First-principles data

amorphous InGaZnO4 quenched at 270 K/ps, 11 non-hydroxyl O atoms (those within 4 Å of the defect) at interstitial H (charge -1; as a hydroxyl; nearest metals Zn at 2.4 Å, Ga at 2.4 Å, Ga at 2.5 Å, In at 2.7 Å and Zn at 2.7 Å) / r²SCAN (remark: not checked against measurements; a learned potential made the glass; the structure isn't a minimum in HSE06; it may ionize in a larger cell; metals trap two of the electrons, and in HSE06 such forms are almost never as stable as charge +1; without the cell's charged background, about 0.2 eV higher per unit of positive charge) / site-averaged initial-state O 1s CLBE shift relative to the same sites without the defect: -0.02 eV